Computed values

compound & system & functional & remark & result \\
\hline
gas-phase ligand exchange Rh(hfac)(CO)2 + AlH3 → RhH(CO)2 + AlH2(hfac) & hfac: hexafluoroacetylacetonate & PBE0-D3(BJ)//ωB97X-D3(BJ) & not checked against measurements & reaction enthalpy at 298 K -84.9 kJ/mol \\
gas-phase reaction HN(CH3)2 + cyclo[CH2SiH2CH2SiH2] → CH3N(CH3)SiH2CH2SiH2CH3 & second reactant: a molecular model of a carbosilane ring of two Si; surface modeled: a low-k organosilicate & ωB97M-V//ωB97X-D3(BJ) & not checked against measurements & reaction enthalpy at 298 K -136.3 kJ/mol; Gibbs energy of reaction at 100 °C and 1 bar -82.4 kJ/mol; Gibbs energy of reaction at 200 °C and 1 bar -67.3 kJ/mol; Gibbs energy of reaction at 300 °C and 1 bar -52.2 kJ/mol; Gibbs energy of reaction at 400 °C and 1 bar -37.2 kJ/mol \\
the gas-phase ligand exchange GaF3 + AlI3 → GaF2I + AlFI2 & - & r2SCAN-D4//ωB97X-D3(BJ) & not checked against measurements & reaction enthalpy at 298 K -85.7 kJ/mol \\
the gas-phase reaction iPr-dad → CH3CH(CH3)NCHCHNH + CH3CHCH2 & iPr-dad: 1,4-diisopropyl-1,4-diazabutadiene & rev-vdW-DF2//PBE0-D3(BJ) & not checked against measurements & reaction enthalpy at 298 K 94.3 kJ/mol \\
reaction of SiCl(CH₃)₃ with HCl to form SiCl₂(CH₃)₂ and CH₄ in the gas phase & - & PW6B95-D3(BJ)//ωB97X-D3(BJ) & - & reaction enthalpy at 298 K -103.8 kJ/mol \\
gas-phase reaction Al(acac)I2 → Al(CH3)I2 + CH3C(O)CHCO & acac: acetylacetonate & RPBE//PBE0-D3(BJ) & not checked against measurements & reaction enthalpy at 298 K 270.8 kJ/mol \\
gas-phase reaction Al(dmap)(CH3)2 → Al(CH3N(CH3)CHCH(CH3)O)(CH3) + CH4 & dmap: 1-dimethylamino-2-propoxide & ωB97M(2)//PBE0-D3(BJ) & not checked against measurements & reaction enthalpy at 298 K 162.1 kJ/mol \\
the gas-phase reaction CrCp2 + HF → CrCpF + CpH & - & ωB97M(2)//PBE0-D3(BJ) & not checked against measurements; far from the other functionals; a ground state's spin is unsure & reaction enthalpy at 298 K 110.9 kJ/mol \\
gas-phase reaction Al(CH3CH2CH2CH2)(CH3)2 → Al(CH3)2 + CH3CH2CH2CH2 & - & ωB97M-V//PBE0-D3(BJ) & not checked against measurements & reaction enthalpy at 298 K 340.3 kJ/mol \\
gas-phase abstraction Rh(Me-amd)(CO)2 + OH → Rh(CH3NC(CH3)NCH2)(CO)2 + H2O & Me-amd: N,N'-dimethylacetamidinate & r2SCAN-D4//ωB97X-D3(BJ) & the same calculation in ωB97M-V missed its lab check on transition metals' reaction enthalpies & reaction enthalpy at 298 K -139.4 kJ/mol \\
gas-phase reaction MoO2I2 → MoO2I + I & - & RPBE//PBE0-D3(BJ) & not checked against measurements & reaction enthalpy at 298 K 266.2 kJ/mol \\
the gas-phase abstraction Zn(C2H5)2 + OH → Zn(CH3CH)(C2H5) + H2O & - & PW6B95-D3(BJ)//ωB97X-D3(BJ) & - & reaction enthalpy at 298 K -92.9 kJ/mol \\